DFT results

The (11-23) face of rhombohedral W<sub>2</sub>Mo<sub>2</sub>C<sub>3</sub>O<sub>2</sub> (space group R-3m, rhombohedral) was studied in r2SCAN, where its electron work function equals 4.70 eV.
Within r2SCAN, the (061) surface of HfIn (space group Cmcm) is found to have an E<sub>surf</sub> of 1.29 J/m2.